DFT results

| Formula | Space group | Method | Result |
|---|---|---|---|
| tetragonal MoRu$_{2}$V | P4/mmm, No. 123 | r2SCAN meta-GGA | DOS at the Fermi level 0.54 per eV per atom |
| cubic AsCrS | P2$_{1}$3, No. 198 | r2SCAN meta-GGA | m(Cr) 2.86 μ_B; m(As) -0.11 μ_B; m(S) -0.05 μ_B |